DFT results

DFT-r2SCAN predicts that GdCu2Sn2 [P4/nmm] has a formation energy from the elements of -0.37 eV/atom. r²SCAN+rVV10 predicts that Tl3BiPu2S6 [C2/m] has a formation energy from the elements of -1.18 eV/atom. r²SCAN+rVV10 predicts that TlIBr4 [C2/c] has a formation energy from the elements of -0.36 eV/atom. DFT-r2SCAN predicts that CoPt2Zn8 [Immm] has a formation energy from the elements of -0.30 eV/atom. DFT-r2SCAN predicts that Ti4FeRh3 [P4/mmm] has a formation energy from the elements of -0.67 eV/atom. r²SCAN+U predicts that Y6PuO12 [R-3] has a formation energy from the elements of -3.74 eV/atom. r²SCAN+U gives Li5MoBr8 [Cmmm] a formation energy from the elements of -1.50 eV/atom. r²SCAN+rVV10 predicts that C12H13CuNO3 [P-1] has a formation energy from the elements of -0.21 eV/atom. DFT-r2SCAN gives half-Heusler MnPtSn [F-43m] a formation energy from the elements of -0.55 eV/atom. DFT-r2SCAN predicts that AgF [P-6m2] has a formation energy from the elements of -1.14 eV/atom. As measured, AgF (Fm-3m) has a formation enthalpy of -202.9 kJ/mol (298 K). DFT-r2SCAN gives TlAgF2 [Amm2] a formation energy from the elements of -1.50 eV/atom. DFT-r2SCAN gives V2MoPd [P4/nmm] a formation energy from the elements of -0.18 eV/atom. r²SCAN+U gives Mn5Si3O12 [I41/a] a formation energy from the elements of -2.51 eV/atom. DFT-r2SCAN gives Ti4CrSb2 [I4/mcm] a formation energy from the elements of -0.38 eV/atom. DFT-r2SCAN gives RhPb2 [I4/mcm] a formation energy from the elements of -0.11 eV/atom. DFT-r2SCAN gives ordered Rb0.6Li0.4F [I4/mmm] a formation energy from the elements of -2.98 eV/atom.